crystal	space group	method	Ho 5d orbital occupancy per atom	I 5p orbital occupancy per atom	centre of gravity of the occupied I 5p states with respect to the top of the valence band [eV]	Cl 3p orbital occupancy per atom	centre of gravity of the occupied Cl 3p states with respect to the top of the valence band [eV]
HoICl2	C2/m	r²SCAN+rVV10	1.7	5.3	-0.75	5.4	-2.39